DFT results

crystal; symmetry; functional; result; expt.
Ni2PtGa3; Cmmm; PBEsol; "density ρ 9.63 g/cm³; formation energy with respect to competing phases 29 meV/atom; DOS at EF 0.37 per eV per atom"; -
Pt2Nb4N3; P-3m1; r2SCAN; "density ρ 11.76 g/cm³; formation energy with respect to competing phases 222 meV/atom; crystal binding energy relative to isolated atoms 6.63 eV/atom; DOS at EF 0.66 per eV per atom"; -
Na3Al2(PO4)3; Ia-3d; r2SCAN; "density ρ 3.49 g/cm³; formation energy with respect to competing phases 14 meV/atom; crystal binding energy relative to isolated atoms 5.42 eV/atom"; -
Hf2Ni2Sn; P42/mnm; PBEsol; "density ρ 12.06 g/cm³; formation energy with respect to competing phases 2 meV/atom; DOS at EF 0.47 per eV per atom"; -
Na2SrTh2Mg4P4N2S; I4/mmm; r²SCAN+rVV10; "density ρ 4.40 g/cm³; crystal binding energy relative to isolated atoms 4.51 eV/atom"; -
trigonal SrCu2SiS4; P3_121, No. 152; r2SCAN; "density ρ 3.86 g/cm³; formation energy with respect to competing phases -13 meV/atom; crystal binding energy relative to isolated atoms 4.34 eV/atom"; SrCu2SiS4 (phase not stated): density 3.825 g/cm³ (X-ray density, trigonal)
LiZn2InTe4; P2221; r²SCAN+rVV10; "density ρ 5.27 g/cm³; formation energy with respect to competing phases 9 meV/atom; crystal binding energy relative to isolated atoms 2.84 eV/atom"; -
Pd9Au2Hg2SnSb2; Cmmm; r2SCAN; "density ρ 12.29 g/cm³; crystal binding energy relative to isolated atoms 3.64 eV/atom; DOS at EF 0.333 per eV per atom"; -